Calculated properties

optB88-vdW//rev-vdW-DF2 run on surface reaction NH3(ads) → NH2(ads) + H(ads) on Rh(111) precovered with 1.9 ethylcyclopentadienyl groups per nm², 1.57 nm² cell (remark: the same calculation in rev-vdW-DF2 missed its lab check on clean surfaces' barriers) finished: barrier height from the adsorbed reactant to the transition state = 1.17 eV, transition-state energy relative to the separately adsorbed products = 1.14 eV, ETS − E(gas-phase reactant) = 0.45 eV
RPBE//rev-vdW-DF2 run on *CH3C(CH2)OH → *CH3C(CH)OH + *H on NiAl(100) (Al-terminated) (remark: further bonds break past the saddle) finished: barrier height from the adsorbed reactant to the transition state = 1.55 eV, ETS − E(gas-phase reactant) = 0.23 eV